ordered Hf0.5Zr0.5O2 (space group Pc), hydrogen-fluorine pair (H_i–F_O), O position, neighbour shell 1 Hf + 2 Zr averaging 2.11 Å, spin moment 1 μB at q = -1, 0 μB at q = -2 by HISS (remark: one charge is never the lowest (negative U); from an extrapolated curve; such values missed their lab check) => reorganization energy in charge state -2, from the optimized geometry of charge state -1 2.40 eV